Task: estimate the PBE+D3(BJ) result for a sheet of VPO3 (two layers, turned 180°, O over O) (remark: doubtful: the cells may be in different spin or electronic states, so their differences needn't come from the stated change).
Answer: bilayer binding energy -0.881 J m⁻²

Task: estimate the DFT (PBE) result for CrMo [Cmmm, orthorhombic] (3:3 superlattice).
Answer: theoretical E_gap 0.0 eV

Task: estimate the HSE06@PBE result for a nanosheet of lead bromide (PbBr2) (2L, θ = 0°, Br aligned over a deeper Br atom).
Answer: theoretical E_gap 3.4 eV

Task: estimate the PET-OMat-S (machine-learned potential) result for SnGe3Te2Se2 [R3m, rhombohedral] (2:2 superlattice).
Answer: Hill shear modulus 17.63 GPa, VRH-averaged elastic modulus E 44.37 GPa, highest Γ-point phonon frequency of the simulation cell 186.6 1/cm, Poisson's ratio from the Hill-averaged bulk and shear moduli 0.259, longitudinal sound velocity vl (polycrystalline) 3.083 km s⁻¹ and polycrystalline transverse sound velocity 1.760 km s⁻¹

Q: What does AM05 give for TaNbTiCN2 [Pm, monoclinic] (1:1 superlattice)?
A: The DOS near EF (about ±0.4 eV) is 0.434 states/eV per atom.

Task: estimate the DFT (PBE) result for FeCoB2 [Amm2, orthorhombic].
Answer: magnetic moment 0.2 Bohr magnetons per atom

Task: estimate the PET-OMat-S (machine-learned potential) result for CoCu [P4/mmm] (1 + 1 superlattice).
Answer: bulk modulus B0 171 GPa

Task: estimate the PET-OMat-S (machine-learned potential) result for PbGeSn2S2Se2 [P4/mmm, tetragonal] (1:1 superlattice).
Answer: ΔEf -0.4 eV atom⁻¹

Q: What does DFT (PBE) give for YScAlInN4 [Pm, monoclinic] (2:2 superlattice)?
A: The directionally averaged hole effective mass (harmonic mean) is 2.280 m_0.

Q: What does RPBE give for Sn2GeSiO8 [I-4]?
A: The electron effective mass is 0.22 m_0.

Q: What does HSE06 hybrid DFT give for a sheet of MoTe2 (two layers, turned 180°, Te over Mo)?
A: The ionization energy is 5.2 eV.

Task: estimate the DFT (PBE) result for TiMoSeS [P3m1, trigonal].
Answer: ΔEf -0.7 eV atom⁻¹

Task: estimate the MACE-MPA-0 (machine-learned potential) result for nickel monocarbide (NiC) [Cmcm, orthorhombic].
Answer: ΔEf 0.6 eV atom⁻¹

Task: estimate the DFT-LDA result for K2BrI [C2/m].
Answer: mass density 3.321 g/cm³, average nearest-neighbor distance ⟨dNN⟩ 3.246 Å, cell length a 15.41 Å, b-axis lattice constant 4.652 Å, lattice parameter c 8.081 Å and angle between the a and c axes of the conventional cell 100.1 degrees

Q: What does DFT (PBE) give for ZrNbCN [Pmm2, orthorhombic] (4:4 superlattice)?
A: The volume is 12 Å3/atom.

Q: What does r2SCAN meta-GGA give for cubic AlLaO3?
A: The cell length a is 3.787 Å, the mass density is 6.539 g/cm³, the average nearest-neighbor distance ⟨dNN⟩ is 2.050 Å and the mean interatomic distance between lanthanum and its 12 nearest neighbouring atoms is 2.678 Å.
Experimentally, it has a = 3.791 Å (cubic perovskite). Experimentally, AlLaO3 (perovskite, R-3c) has a density of 6.532 g/cm³ (from unit-cell volume).